## hexagonal GaN, complex of substitutional arsenic on the nitrogen site and substitutional boron on the gallium site, charge +1, spin 1/2, about Cs symmetry, nucleus: B with 3 N at 1.57 Å and 1 As at 2.22 Å, part of the defect, 2.22 Å from the atom with the most spin
HSE06 hybrid DFT results
quadrupole coupling eQVzz/h of ¹¹B: 2.41 MHz
field-gradient asymmetry η: 0.02
net spin on the atom (in its Voronoi cell): 0.075 electrons
net s spin on the atom (in its PAW sphere): -0.002 electrons
net p spin on the atom (in its PAW sphere): 0.022 electrons

## amorphous HfO$_{2}$/amorphous InGa$_{3}$Zn$_{2}$O$_{8}$ heterostructure, Ga vacancy with added 3 H (charge +3; spin moment 1 μB; 2.4 Å into the amorphous InGa3Zn2O8 from the interface; nearest its centre are In at 1.2 Å, O at 1.4 Å and H at 2.0 Å) in a stack
PBEsol on HSE06 geometries results
remark: atoms' shifts narrowly missed their lab check; one small model of the interface; includes a wider rearrangement of the stack; an unsure alignment; atoms move off their sites
initial-state Ga 2p binding-energy shift caused by the defect (one atom 3.8 Å from the defect's centre): 0.07 eV
initial-state Zn 2p binding-energy shift caused by the defect (one atom 3.8 Å from the defect's centre): 0.33 eV
initial-state O 1s binding-energy shift caused by the defect (one atom 4.0 Å from the defect's centre): 0.44 eV
initial-state O 1s binding-energy shift caused by the defect (one atom 4.2 Å from the defect's centre): -0.01 eV
initial-state O 1s binding-energy shift caused by the defect (one atom 4.4 Å from the defect's centre): 0.34 eV
initial-state Zn 2p binding-energy shift caused by the defect (one atom 4.6 Å from the defect's centre): 0.37 eV

## a-SiO$_{2}$ (4.1 OH/nm²), band of the O-H stretch of weakly hydrogen-bonded OH bonded to Hf and Si (one mode per cell) at the reacting site before the step O-H* + (O)2HfCl2* → (O)3HfCl* + HCl (earlier: HfCl4 binds at O-H and loses Cl as HCl, then the grafted group loses Cl as HCl to another O-H), computational cell 1.5 nm² in area
r2SCAN+rVV10 results
remark: such values missed their lab check in r2SCAN+rVV10; one small patch, and a learned potential made the glass; rough for a hydrogen-bonded group
anharmonic wavenumber (Morse estimate): 3447 cm-1

## SiO2 on Si0.75Ge0.25(001) strained to Si, Si atom (bonded to 2 Si at 2.34 to 2.36 Å and 1 Ge at 2.49 Å; 2.1 Å from the defect's centre; 7.8 Å into the Si0.75Ge0.25 from the interface) at a Si vacancy (charge -1; spin moment 1 μB; 8.9 Å into the Si0.75Ge0.25 from the interface) in a stack
HSE06 ΔSCF results
remark: atoms' shifts narrowly missed their lab check; one small model of the interface; the alloy is an ordered stand-in; the mean of any spin-split line; the frozen core made Si's shifts 12% too large in test molecules
core-level Si 2p binding-energy shift (relative to the mean line inside the Si0.75Ge0.25 without the defect): -0.62 eV

## Be-substituted 4H-SiC (P63mc, dopant concentration 7.6×10²⁰ cm⁻³, 1.56% of C positions), charge-neutral periodic doping, quasicubic site bonded to 4 silicon atoms, cell fixed to the undoped r2SCAN lattice, dopant site symmetry 3m, no spin-orbit interaction
r2SCAN meta-GGA results
remark: not checked against measurements; another form is close in energy, and other methods may prefer it
shift on doping of the lowest level into which the conduction band edge splits (minority spin): 0.018 eV
spectral weight of the lowest level into which the conduction band edge splits (minority spin): 60 %
shift on doping of the second-lowest level into which the conduction band edge splits (minority spin): 0.173 eV
spectral weight of the second-lowest level into which the conduction band edge splits (minority spin): 31 %

## wurtzite GaN co-doped with Ca (8.33% of cation sites) and Ti (8.33% of cation sites), (0001) film, ε$_{xx}$ = ε$_{yy}$ = +2%, single SQS cell (Ga$_{40}$Ca$_{4}$Ti$_{4}$N$_{48}$), lowest unconstrained switching pathway found, 48 f.u. switched
DFT-LDA results
remark: not checked against measurements
switching barrier: 83.2 meV per formula unit

## a-Ga-Zn-O (cation ratio Ga:Zn = 2:1), O atom (bonded to 3 Ga; 3.24 Å from the defect) at interstitial H (charge -1; as a hydroxyl; nearest metals Ga at 2.5 Å, Ga at 2.7 Å, Ga at 3.1 Å, Ga at 3.3 Å and Ga at 3.3 Å)
r2SCAN meta-GGA results
remark: such values missed their lab check; a learned potential made the glass; metals trap two of the electrons; includes a lasting rearrangement of the glass
quadrupole coupling C_Q of ¹⁷O: 5.80 MHz
field-gradient asymmetry η: 0.15

## Si,Ti-codoped polar orthorhombic HfO$_{2}$ (Pca2₁) with 3.12% Si and 3.12% Ti on the cation sites, zero stress, single Hf$_{30}$SiTiO$_{64}$ SQS cell, homogeneous polarization switching with polar and spacer layers interchanged
r2SCAN+rVV10 results
mean travel of the anions relative to the cations: 0.510 Å
effective charge of an anion over its travel: -1.93 e

## baddeleyite-type HfO$_{2}$, complex of substitutional niobium on the hafnium site and substitutional strontium on the hafnium site, charge -2, spin 1/2, about C1 symmetry, nucleus: O with 1 Hf at 1.98 Å, 1 Nb at 1.99 Å and 1 Sr at 2.43 Å, 1.99 Å from the atom with the most spin
HSE06 hybrid DFT results
isotropic ¹⁷O hyperfine coupling a: 3.77 MHz
axial ¹⁷O hyperfine coupling b (A∥ = a + 2b): -5.43 MHz
net spin on the atom (in its Voronoi cell): 0.044 electrons
net p spin on the atom (in its PAW sphere): 0.011 electrons

## a-In-Zn-O (cation ratio In:Zn = 1:3), In atom (neighbours O at 2.09, 2.09, 2.11, 2.17 and 2.43 Å; nearest metal Zn at 2.83 Å; 4.85 Å from the defect) at an O vacancy holding one H (charge 0; as H on metal; the missing O was bonded to 4 Zn; nearest metals Zn at 1.9 Å, Zn at 2.1 Å, Zn at 2.1 Å, Zn at 2.7 Å and Zn at 3.3 Å)
HSE06 on r2SCAN geometries results
remark: not checked against measurements; a learned potential made the glass; the structure isn't a minimum in HSE06; it may ionize in a larger cell; this method's Ga and In couplings were 30 to 70% too small in two measured radicals; the isotropic part lacks core polarization; this form is never the stable one in HSE06
isotropic ¹¹⁵In hyperfine coupling: 109 MHz
principal ¹¹⁵In hyperfine value (smallest in size): 107 MHz
principal ¹¹⁵In hyperfine value (middle in size): 108 MHz
principal ¹¹⁵In hyperfine value (largest in size): 111 MHz

## reaction 11/3 AlH3(N(CH3)3)(g) + 1/2 [NiCl2]2(g) → NiAl3(s) + 2/3 AlCl3(g) + 11/3 N(CH3)3(g) + 11/2 H2(g)
optB88-vdW//rev-vdW-DF2 results
remark: this method missed its lab check, putting depositions too far uphill
electronic reaction energy: -3.83 eV
reaction free energy with each gas at 1 bar (200 °C): -7.06 eV
reaction free energy with each gas at 1 bar (300 °C): -7.69 eV
reaction free energy with each gas at 1 bar (400 °C): -8.32 eV

## ZrCpCl adsorbed on Al-terminated D023-ZrAl3(110)
rev-vdW-DF2 results
remark: this method missed its lab check
formation energy (against Zr(s), CH4(g), HCl(g) and H2(g)): 1.71 eV

## solid Ti(C6H6NO)2(OtBu)2 (C6H6NO has SMILES [O-]Cc1ccccn1), molecular crystal, space group P21/c, 8 formula units per primitive cell
rev-vdW-DF2 results
mean Ti-O bond length: 1.890 Å
mean Ti-N bond length: 2.276 Å
shortest intermolecular O-H contact: 2.22 Å
shortest intermolecular C-H contact: 2.55 Å
shortest intermolecular H-H contact: 2.05 Å
shortest intermolecular Ti-C contact: 4.22 Å

## aqueous In–P oxidation reaction between H$_{2}$O$_{2}$ and the In(OH)$_{2}$(H$_{2}$O)–PH$_{2}$ molecular cluster model of InP, 1 further explicit water, etchant at 1 mol/L, an alternative to the lowest path found, multistep oxidation
PBE0-D3(BJ)/SMD//B3LYP-D4 results
remark: this method missed its lab check; the metal has fewer neighbors than in many solids, so may react far more easily than its film; the metal may hold too few waters; ωB97M-V's barriers on metals are below measured ones
Gibbs energy barrier at 25 °C (largest rise from the reactants or any minimum reached first): 125.0 kJ/mol

## tetragonal (P42/nmc) ZrO2 with Gd on 12.5% of the cation sites and compensating vacancies on 3.12% of the O sites, clamped to the polar phase's (111) plane at 0% biaxial strain, in its own lowest orientation, one quasi-random Zr28Gd4O62 cell
DFT-LDA results
remark: the same calculation in r2SCAN+rVV10 missed its lab check; a more distorted form of the stress-free polar phase is lower; the tetragonal cell is distorted, and is tetragonal only on average
energy relative to the polar Pca21 film: -66.0 meV per formula unit

## c-Si, complex of germanium at a substitutional site and copper in an interstitial position, net magnetization 0 μB (q = +1), 1 μB (q = 0)
HISS results
remark: depends on the cell's size; such values missed their lab check
relaxation energy (charge +1, from the geometry of charge 0): 0.01 eV
Huang Rhys factor (charge +1, from the geometry of charge 0): 0.23
effective phonon energy (charge +1, along the +1/0 configuration coordinate): 37 meV
relaxation energy (charge 0, from the geometry of charge +1): 0.01 eV
Huang Rhys factor (charge 0, from the geometry of charge +1): 0.23
effective phonon energy (charge 0, along the +1/0 configuration coordinate): 36 meV

## MgZnO$_{2}$ (Pmc2₁) with 3.12% In on the Zn site, 6.6×10²⁰ In atoms/cm³, ordered alloy, neutral dopants in a periodic supercell, undoped r2SCAN lattice parameters
r2SCAN meta-GGA results
remark: not checked against measurements
change from spin-orbit coupling in the Fermi level's depth in the band (undoped host with as many electrons in rigid bands): 0.000 eV

## amorphous In2O3, defect-free
r2SCAN with semicore states results
remark: such values missed their lab check, which had only other elements; a learned potential made the glass
mean size of the quadrupole coupling C_Q of ¹¹⁵In (mean over 7 quenched samples): 212 MHz
mean size of the quadrupole coupling C_Q of ¹¹⁵In (lowest of 7 quenched samples): 204 MHz
mean size of the quadrupole coupling C_Q of ¹¹⁵In (highest of 7 quenched samples): 221 MHz
scatter (1σ) of the mean size of the quadrupole coupling C_Q of ¹¹⁵In (over 7 quenched samples): 6 MHz

## Hf$_{0.5}$Zr$_{0.5}$O$_{2}$, tetragonal, S.G. P42/nmc, cation sites 3.12% Mg and 6.25% Ta, stress-free, Zr$_{15}$Hf$_{14}$Ta$_{2}$MgO$_{64}$ SQS supercell, one configuration
HSE06 on r2SCAN+rVV10 geometries results
remark: not checked against measurements; the tetragonal cell is distorted, and is tetragonal only on average
theoretical band gap (counting any defect levels): 5.51 eV

## SrTiO$_{3}$ in the perovskite structure with 4 Bi and 4 Sc substituting for Sr and Ti, respectively, per 8 f.u., disorder modeled by one SQS, zero external stress, Cc space group, a ≤ b ≤ c in pseudocubic notation
DFT-LDA results
remark: not checked against measurements; omits the quantum motion that keeps real SrTiO3 non-polar; includes local shifts around the defects
mean polar displacement of Ti along a: 0.045 Å
mean polar displacement of Ti along b: 0.128 Å
mean polar displacement of Ti along c: 0.128 Å

## a-Ga-Zn-O (cation ratio Ga:Zn = 1:1), Zn atom (bonded to 3 O and 1 H; to 4 O without the defect; 1.75 Å from the defect) at interstitial H (charge -1; as H on metal; nearest metals Ga at 1.6 Å, Zn at 1.7 Å, Zn at 2.7 Å, Ga at 2.7 Å and Ga at 3.2 Å)
HSE06 on r2SCAN geometries results
remark: such values missed their lab check; a learned potential made the glass; usually not the lowest form at this charge; includes a lasting rearrangement of the glass
quadrupole coupling C_Q of ⁶⁷Zn: 33.6 MHz

## Zn2SnO4 (P4122) with F on 1.56% of the O sites (7.7×10²⁰ cm⁻³), periodic array of neutral dopants, site beside 3 Zn and 1 Sn, at the undoped r2SCAN lattice, site symmetry 1, no spin-orbit coupling
TASK on r2SCAN geometries results
remark: the same calculation in HSE06 missed its lab check; another form is close in energy, and other methods may prefer it
theoretical change in the band gap (undoped host with as many electrons in jellium): -0.028 eV
rise of the absorption edge (undoped host with as many electrons in jellium): 0.858 eV
optical effective mass (undoped host with as many electrons in jellium): 0.414 m_e
unscreened plasma energy (undoped host with as many electrons in jellium): 1.60 eV

## zinc-blende Si$_{0.5}$Ge$_{0.5}$ [No. 216], substitutional chromium on the silicon site, an ordered alloy, charge -1, spin 3/2, about C3v symmetry, nucleus: Cr with 4 Ge at 2.45 to 2.46 Å, part of the defect and with the most spin
HSE06 hybrid DFT results
remark: may be spin-contaminated
net spin on the atom (in its Voronoi cell): 3.696 electrons
net s spin on the atom (in its PAW sphere): 0.044 electrons
net p spin on the atom (in its PAW sphere): 0.011 electrons
net d spin on the atom (in its PAW sphere): 3.398 electrons

## chlorinated rutile TiO2(110), with 2.6 terminal Cl and 2.6 bridging Cl per nm², surface Cl atom (bonded to Cl and Ti; 0.1 Å above the adsorbate-free surface's top heavy atom) beside reacted F2 (split into 2 × F (on Ti)), θ = 0.87 nm⁻²
PBEsol ΔSCF on r2SCAN+rVV10 geometries results
remark: its lab check passed, but had no case like this; other products may be lower; less sure, as electrons probably drifted into a level that the hole pulls down
core-level Cl 2p3/2 binding energy (from the vacuum level of the adsorbate-free surface, calibrated to one measured line): 206.25 eV